Within r2SCAN, Sn6S5 (C2/m) is found to have a volume of 25.1 Å3/atom.
Nb6NiBi2 (P-62m) was studied in r2SCAN, where its electronic density of states near the Fermi level (within about 0.2 eV) equals 0.866 states/eV per atom.
eta-AuSn4 (Ccce) was studied in r2SCAN, where its electronic density of states near the Fermi level (within about 0.2 eV) equals 0.405 states/eV per atom.
HNiOF (R3m) (up-up-down-down spin configuration) was studied in PBEsol (remark: doubtful), where its calculated energy gap equals 1.12 eV.
Mg2AgBr5 (Cmcm) was studied in PBE0-1/3, where its lowest optical phonon frequency at Γ (imaginary shown as negative) equals -37.68 cm-1.
Hf3CrAl2C2 (P3m1) was studied in r2SCAN, where its calculated energy gap equals 0.00 eV.
MnNi6Cu (P4/mmm) was studied in PBEsol, where its magnetic moment equals 0.73 Bohr magnetons per atom.
Within PBEsol, MgSnN2 (R-3m) is found to have a K0 of 168 GPa.